First-principles data

HSE06 run on Hf-V-Rh compound Hf2V3Rh (R-3m) (remark: doubtful: the average over energy may be far from the value at the Fermi level itself, and can even change the other way) finished: density of states within about 0.4 eV of the Fermi level = 0.476 states/eV per atom
HISS run on Ca-Y compound Ca3Y (P4/nmm), (110)-oriented surface, 8.0 Å thick film finished: calculated band gap = 0.00 eV
SCAN+rVV10 run on calcium cobalt oxide (CaCoO2) (Cmmm) finished: largest spin moment on one atom = 2.680 μB
HSE06 run on Co-In-Ni compound Co5In2Ni (Cm) finished: calculated band gap = 0.00 eV
LDA run on Ba2Au5As3 (C222) finished: density of states within about 0.4 eV of the Fermi level = 0.331 states/eV per atom
HSE06 run on ScNi (Pm-3m), (110) surface, 13.3 Å film finished: calculated band gap = 0.00 eV
r²SCAN run on Ti-Ni-Ag compound Ti2Ni2Ag (P4/mbm), Zr_Ti center, substitution level 1/12 finished: substitution energy = -0.02 eV
HSE06 run on hafnium vanadium carbide (Hf4VC5) (I4/mmm) finished: density of states within about 0.4 eV of the Fermi level = 0.213 states/eV per atom
GGA-PBEsol run on VMo4Si3, (101) film, about 11 Å thick (on the ordered crystal's own axes) finished: lattice constant a = 9.572 Å, lattice constant b = 10.70 Å, mean distance to the nearest neighbour = 2.498 Å, height between the outermost atoms = 9.477 Å
HSE06 run on barium indium oxide (BaIn2O4) (P2_1/m) finished: mean distance from Ba to its 7 nearest neighbours = 2.778 Å
revTPSS run on Ti-Ir-Co compound TiIrCo4 (F-43m) (remark: doubtful) finished: net magnetic moment = 1.04 μB/atom
HSE06 run on Hf-Nb-Ga compound HfNb2Ga2 (P4/mbm), (100)-oriented surface, 10.5 Å thick film finished: calculated band gap = 0.00 eV
HSE06 run on tin germanide (SnGe7) (C2/m), V_Ge⁰ center (site 1 of 5), supercell size: 32 atoms finished: density of states within about 0.4 eV of the Fermi level = 0.140 states/eV per atom
HSE06 run on cesium lanthanum telluride (CsLaTe2) (R-3m), (11-20)-oriented surface, 7.0 Å thick film finished: surface energy = 0.44 J/m2
HSE03 run on scandium hafnium nitride (Sc4HfN4) (R-3m), (10-11)-oriented surface, 11.0 Å thick film finished: calculated band gap = 0.00 eV
HSE06 run on Mo-Ag compound Mo5Ag (P2/m), (100)-oriented surface, 10.7 Å thick film finished: work function = 3.81 eV
GGA-PBEsol run on Zr-Pd-Zn compound Zr2PdZn2 (P4/mbm), Zn_Pd⁰ center, 30-atom supercell, referenced to the pure elements finished: formation energy = 0.74 eV
r²SCAN run on CoPtNi2SiGe (Imm2) finished: density = 10.58 g/cm³, mean distance to the nearest neighbour = 2.304 Å, lattice constant a = 4.947 Å, lattice constant b = 4.961 Å, lattice constant c = 12.07 Å, mean distance from Ge to its 9 nearest neighbours = 2.442 Å
PET-MAD-S 1.6 (machine-learned potential) run on L12 TaRh3 (Pm-3m), (111) surface, 8.9 Å film finished: surface energy = 2.59 J/m2
r²SCAN+SOC run on SrPd2InSi (P4/nmm), (100) surface, 6.5 Å film finished: density of states within about 0.2 eV of the Fermi level = 0.480 states/eV per atom
r²SCAN run on zinc-blende InSb (F-43m), Gd substituting for In, 12.5% Gd finished: net spin moment of the cell = 7 μB, largest spin moment on one atom = 7.111 μB
PET-OMat-S (machine-learned potential) run on Ta-Mo-Ni-Al compound TaMoNiAl (F-43m) finished: shear modulus (Hill average) = 69.64 GPa, Young's modulus (Hill average) = 185.5 GPa, elastic constant C11 = 253.3 GPa, elastic constant C12 = 149.2 GPa, elastic constant C44 = 84.65 GPa, Poisson's ratio (Hill average) = 0.332
r²SCAN run on francium zinc fluoride (Fr2ZnF5) (P4/mmm) finished: lattice constant a = 6.571 Å, lattice constant c = 4.176 Å
r²SCAN+D3(BJ) run on ZrTe2 (C2/m), Bi substituting for Te, 1 in 24 finished: density of states within about 0.4 eV of the Fermi level = 0.276 states/eV per atom
GLLB-SC run on monoclinic gallium telluride, ultrathin sheet, 1L nanosheet finished: mean electron effective mass = 0.32 m_e
HSE06 run on MgLa2Ge2 (P4/mbm), neutral La-on-Mg antisite, 30-atom cell, from the pure elements (remark: doubtful: it includes the strain energy of another functional's geometry) finished: formation energy = 0.49 eV
LDA run on Zr2TiSe3Te3 (Cm), ultrathin sheet, 2-layer-thick film finished: density of states within about 0.2 eV of the Fermi level = 0.264 states/eV per atom
r²SCAN+rVV10 run on V3TeSe (Cmcm) (remark: doubtful: it includes the strain energy of another functional's geometry) finished: energy of mixing from V3Te2 and V3Se2 in the I4/mmm structure = 4.195 meV/atom
HSE06 run on Ag2Te2S (C2/m), (010)-oriented surface, 8.5 Å thick film finished: calculated band gap = 0.00 eV
HSE06 run on La-Rh-Sn compound La2RhSn4 (Amm2), (110)-oriented surface, 6.5 Å thick film finished: electron affinity = 3.72 eV
GGA-PBEsol run on hafnium copper germanide (Hf2CuGe) (P2_1/m) finished: bulk modulus = 148 GPa
GGA-PBEsol run on scandium indium gallium nitride (Sc4InGaN2) (P-6m2), Ga_N⁰ center, 32-atom supercell, referenced to the pure elements finished: formation energy = 6.78 eV